[optB88-vdW on rev-vdW-DF2 geometries] pristine Al(111), ordered monolayer of the phosphonic acid C8H19O3P (R-PO(OH)2 → RPO3H* + ½ H2, R = octyl), molecular coverage 3.63 nm⁻², 1 per periodic cell (remark: this kind of calculation missed its lab check; such changes were mostly too negative; noisy by about 0.05 eV; a thicker slab binds a little more weakly): change in work function on coating = -1.68 eV
[LAK on r2SCAN geometries] amorphous In-Ga-Zn oxide (In:Ga:Zn = 2:1:1), In atom (neighbours O at 2.05, 2.12, 2.12 and 2.14 Å; nearest metal Ga at 2.97 Å; 1.92 Å from the defect) at an O vacancy with one H 3.2 Å away (charge 0; as H on metal; the missing O was bonded to 2 Ga and 1 Zn; the metals nearest to the vacant site are Ga at 1.8 Å, In at 1.9 Å, Zn at 1.9 Å, Ga at 3.2 Å and Ga at 3.3 Å) (remark: not checked against measurements; a learned potential made the glass; the isotropic part lacks core polarization; this form is never the stable one in HSE06): isotropic ¹¹⁵In hyperfine coupling = 674 MHz, principal ¹¹⁵In hyperfine value (smallest in size) = 626 MHz, principal ¹¹⁵In hyperfine value (middle in size) = 632 MHz, principal ¹¹⁵In hyperfine value (largest in size) = 765 MHz
[DFT-r2SCAN] a-InGaZnO (In:Ga:Zn = 3:1:1), O atom (bonded to 2 In and 1 Ga at 1.82 to 2.20 Å), sample 6, generated by quenching, no defect introduced (remark: such values missed their lab check; a learned potential made the glass): quadrupole coupling C_Q of ¹⁷O = 4.80 MHz, field-gradient asymmetry η = 0.52
[RPBE//rev-vdW-DF2] reaction Co(iPr-amd)2(g) + 2 SiCl4(g) + H2(g) → CoSi2(s) + 6 C2H4(g) + 4 HCN(g) + 8 HCl(g), iPr-amd: N,N'-diisopropylacetamidinate (remark: this method missed its lab check, putting depositions too far uphill): electronic reaction energy = 13.16 eV, reaction free energy with each gas at 1 bar (200 °C) = 1.20 eV, reaction free energy with each gas at 1 bar (300 °C) = -0.98 eV, reaction free energy with each gas at 1 bar (400 °C) = -3.15 eV
[PBEsol on r2SCAN geometries] bare Cu(111) surface, one impact of a neutral 50 eV Ar atom, approach at 30° from perpendicular, extrapolated incoming path passing two first-layer Cu atoms at 0.53 and 1.92 Å, target temperature 0 K (remark: not checked against measurements; one trajectory, not a mean): lasting energy change (of the relaxed slab and whatever left it, at rest, over the untouched slab and the free projectile) = 1.95 eV
[r2SCAN+rVV10] CaTiO3 perovskite (2 Na_Ca + 1 O vacancy per 8 f.u.), lowest-energy config. found, stress = 0, SG P1, pseudocubic a ≤ b ≤ c (remark: not checked against measurements; the perovskite cell's tilts and polarity may come from its cation order): mean bond angle at the anions that join octahedra = 155.1 degrees, largest deviation of a cell angle from 90° = 0.9 degrees
[DFT-r2SCAN] Co substituting for Al at the Σ5 (210)[001] symmetric tilt grain boundary in NiAl with the CsCl structure, solute on the Al site 1.9 Å away from the interface plane, boundary area of 0.73 nm² per solute atom (remark: not checked against measurements): segregation energy from a substitutional site in bulk NiAl (negative if bound) = -0.10 eV
[HISS + one-dimensional multiphonon theory with HSE06 coupling] HfZrO4 in Pc, N on O's site, on the O site with 2 Hf + 2 Zr neighbours at a mean 2.19 Å, net spin 0 μB at charge +7 and 1 μB at charge +6, in a metastable form at charge +6 (remark: it has rearranged away from the named sites; one charge is never the lowest (negative U); an unsure charge correction; a lower structure may be missing; from an extrapolated curve; such values missed their lab check badly, and real capture can be far faster): direct multiphonon capture cross-section at 300 K (electron capture at charge +7) = 2e-15 cm²
[rev-vdW-DF2] GaN(10-10) fully covered with Ga–NH2 and N–H groups (one adsorbate per top-layer Ga or N), band of the symmetric N-H stretch of weakly hydrogen-bonded NH2 bonded to Ga and Hf (one mode per cell) at the reacting site after the step N-H* + HfCl4 → N-HfCl3* + HCl, cell area 1.0 nm² (remark: the product may have lower forms): mean length of the stretching bonds = 1.030 Å
[HISS] interstitial H in non-crystalline Sn-Zn oxide of metal ratio Sn:Zn = 1:2, 154-atom cell, configuration 4, Fermi energy at the conduction band edge, ½H2 reference (remark: a learned potential made the glass; the activation energy is too high, to judge by measurements on In-Ga-Zn oxides): lowest formation energy plus long-range migration barrier (charge +1) = 0.29 eV
[r2SCAN with HSE06 band edges] MgZn3Se4 in P-43m, Sn on Zn's site, an ordered alloy, with the pure elements as reservoirs (remark: not checked against measurements): formation energy with Fermi level in mid gap = 1.93 eV, most stable charge with Fermi level in mid gap = 1 e
[binary-encounter-Bethe (BEB) theory on Hartree-Fock orbitals with an ωB97M-V threshold] gaseous Mg(OiPr)2, name: diisopropoxomagnesium (remark: not checked against measurements): total electron-impact ionization cross section at 10 eV = 0.156 Å², total electron-impact ionization cross section at 12 eV = 0.816 Å², total electron-impact ionization cross section at 15 eV = 2.54 Å², total electron-impact ionization cross section at 20 eV = 7.19 Å², total electron-impact ionization cross section at 30 eV = 14.2 Å², total electron-impact ionization cross section at 50 eV = 20.3 Å²